First-principles data

[r2SCAN] iron platinum germanide (FePtGe) in F-43m, no. 216: maximum local moment m_max = 3.45 μ_B, μ0M = 0.88 T, absolute spin polarisation at the Fermi level = 46 %, energy gain of the FM state over the most stable alternative spin configuration = 145.9 meV per magnetic atom
[PBE] LiSr4As2Te in I4/mcm, no. 140: maximum local moment m_max = 0.03 μ_B, μ0M = 0.04 T, absolute spin polarisation at the Fermi level = 59 %, energy gain of the FM state over the most stable alternative spin configuration = 15 meV per magnetic atom
[r²SCANh] Ti7F27 in C2: maximum local moment m_max = 0.71 μ_B, μ0M = 0.02 T
[r²SCAN+rVV10] AgSe2Cl6 in P-1, no. 2: maximum local moment m_max = 0.23 μ_B, μ0M = 0.00 T, energy gain of the FM state over the most stable alternative spin configuration = -20 meV per magnetic atom